Simulation summary

2H-WSe2, H_i–H_i pair, 2H polytype, at the measured lattice, charge 0, Ci but nearly C2h symmetry, local vibrational mode: the 4th highest of 5, mainly a rattling of the whole H2 molecule / r2SCAN meta-GGA / proportion of the vibrational mode's kinetic energy carried by one atom of the defect's hydrogen pair: 0.49 / fraction of the mode's kinetic energy on the other of the two defect H atoms: 0.48 / angle of the mode eigenvector to the crystallographic c axis at one of the defect's two hydrogen atoms: 90 deg
c-Si, Ni_i–C_Si pair, charge 0, Cs symmetry, local vibrational mode: the 3rd highest of 3 found about its light atoms / r2SCAN meta-GGA (remark: further local modes may be missing) / kinetic energy distribution (KED) fraction for the C atom in the defect: 0.79 / kinetic energy distribution (KED) fraction for one silicon atom 2.02 Å from the defect's carbon: 0.08 / mode KE fraction on one Si at 2.00 Å from defect C (max. of 3 values): 0.04 / kinetic energy fraction of the mode localized on the 2nd largest contributor of the 3 Si neighbors at 2.00 Å from the defect C: 0.03 / 3rd largest fractional contribution to the mode kinetic energy among the 3 Si neighbors 2.00 Å away from the C of the defect: 0.03 / angle of the mode eigenvector to a ⟨111⟩ axis at the defect's carbon atom: 12 deg
4H-SiC (P63mc), interstitial C next to interstitial O, 4H polytype, charge 0, C1 symmetry, local vibrational mode: the highest of 6 / r2SCAN meta-GGA / kinetic energy distribution (KED) fraction for the C atom in the defect: 0.69 / fraction of the mode's kinetic energy on one C atom 1.52 Å from the defect C atom: 0.19 / kinetic energy distribution (KED) fraction for one silicon atom 1.72 Å from the defect's carbon: 0.05 / kinetic energy distribution (KED) fraction for the O atom in the defect: 0.04 / inclination to the c axis of the motion of the carbon atom in the defect: 3 deg
monoclinic HfO2, Sr_Hf–N_O pair, charge -1, at a 3-fold site of O, C1 symmetry, local vibrational mode: the only one / r2SCAN meta-GGA (remark: may lie within the host's longitudinal optical band) / kinetic energy distribution (KED) fraction for the N atom in the defect: 0.66 / normalized kinetic energy distribution (KED) weight in the mode for a neighboring O atom 1.54 Å away from the defect's N: 0.12 / mode KE fraction on one nearby O: 0.06
α-quartz SiO2 (P3221), B on Si's site next to interstitial F, charge -1, C1 symmetry, local vibrational mode: the highest of 4, mainly a stretch of O-B / r2SCAN meta-GGA / kinetic energy distribution (KED) fraction for the B atom in the defect: 0.52 / normalized kinetic energy distribution (KED) weight in the mode for a neighboring O atom 1.36 Å away from the defect's B: 0.29 / normalized kinetic energy distribution (KED) weight in the mode for a neighboring O atom 1.37 Å away from the defect's B: 0.08 / inclination to the c axis of the motion of the boron atom in the defect: 39 deg
MgO (Fm-3m), B on Mg's site next to B on Mg's site, charge 0, C2 symmetry, local vibrational mode: the 4th highest of 6, shared by the defect's B and B / r2SCAN meta-GGA (remark: the structure may be metastable in r2SCAN) / normalized kinetic energy distribution (KED) weight in the mode for a neighboring O atom 1.60 Å away from the defect's B: 0.02 / normalized kinetic energy distribution (KED) weight in the mode for a neighboring O atom 1.61 Å away from the defect's B: 0.02 / displacement angle θ relative to ⟨110⟩ (other B of the two in the defect): 20 deg
alpha-Al2O3 (R-3c), V_O–C_O pair, charge 0, C1 symmetry, local vibrational mode: the highest of 2 / r2SCAN meta-GGA / kinetic energy distribution (KED) fraction for the C atom in the defect: 0.82 / normalized kinetic energy distribution (KED) weight in the mode for a neighboring Al atom 1.86 Å away from the defect's C: 0.07 / normalized kinetic energy distribution (KED) weight in the mode for a neighboring Al atom 1.87 Å away from the defect's C: 0.05 / inclination to the c axis of the motion of the carbon atom in the defect: 45 deg
C (Fd-3m), C_i–As_C pair, charge 0, Cs symmetry, local vibrational mode: the highest of 4 found about its light atoms, mainly a stretch of C-C / r2SCAN meta-GGA (remark: the defect's name may not fit its relaxed structure; the defect has a further local mode, which wasn't calculated) / fraction of the mode's kinetic energy on one C atom 1.33 Å from the defect C atom: 0.54 / kinetic energy distribution (KED) fraction for the C atom in the defect: 0.38 / mode KE fraction on one nearby C: 0.07 / angle of the mode eigenvector to a ⟨100⟩ axis at the defect's carbon atom: 11 deg
wurtzite GaN (P63mc), H_i–Ca_Ga pair, charge 0, Cs symmetry, local vibrational mode: the 3rd highest of 4, a bend or wag of H across its bond to N / r2SCAN meta-GGA / kinetic energy distribution (KED) fraction for the H atom in the defect: 0.96 / inclination to the c axis of the motion of the hydrogen atom in the defect: 87 deg
monoclinic ZrO2 (P21/c), Si on Zr's site next to interstitial H, charge -1, C1 symmetry, local vibrational mode: the 4th highest of 6, a bend or wag of H across its bond to Si / r2SCAN meta-GGA / kinetic energy distribution (KED) fraction for the H atom in the defect: 0.43 / normalized kinetic energy distribution (KED) weight in the mode for a neighboring O atom 1.63 Å away from the defect's Si: 0.25 / kinetic energy distribution (KED) fraction for the Si atom in the defect: 0.24
ZnGaInO4 (P2/m), V_In–Si_Ga pair, Ga and Zn ordered in rows, charge -2, C1 symmetry, local vibrational mode: the 2nd highest of 4, mainly a stretch of O-Si / r2SCAN meta-GGA / normalized kinetic energy distribution (KED) weight in the mode for a neighboring O atom 1.64 Å away from the defect's Si: 0.55 / kinetic energy distribution (KED) fraction for the Si atom in the defect: 0.39
zinc-blende GaP (F-43m), H_i–Zn_Ga pair, charge 0, C3v symmetry, local vibrational mode: the 3rd highest of 4, 2-fold degenerate, in a phonon gap / r2SCAN meta-GGA (remark: less sure, as it changed much in a smaller cell) / kinetic energy distribution (KED) fraction for one phosphorus atom 1.41 Å from the defect's hydrogen: 0.32 / kinetic energy distribution (KED) fraction for the H atom in the defect: 0.18 / modal KE fraction (nearby Ga, higher value of 2): 0.04 / normalised kinetic energy distribution (KED) weight of the Ga atom contributing less to the mode out of 2 nearby: 0.04 / modal KE fraction (nearby P, higher value of 2): 0.03 / normalised kinetic energy distribution (KED) weight of the P atom contributing less to the mode out of 2 nearby: 0.03